Computed values

At the PBEsol on HSE06 geometries level, N on O's site next to Zn on In's site in bixbyite In2O3 (Ia-3) (charge +2, spin 1, on the In site with 6 O at a mean 2.19 Å, about C1 symmetry, nucleus: In with 5 O at 2.10 to 2.17 Å, 2.64 Å from the atom with the most spin) shows a NQCC of ¹¹⁵In of 204 MHz and a net unpaired spin inside the atomic Voronoi polyhedron of 0.022 electrons.